## LaTeCl (P4/nmm), uniaxial strain ε = -1.2% along [110]
r2SCAN results
conduction-band effective mass: 0.43 mₑ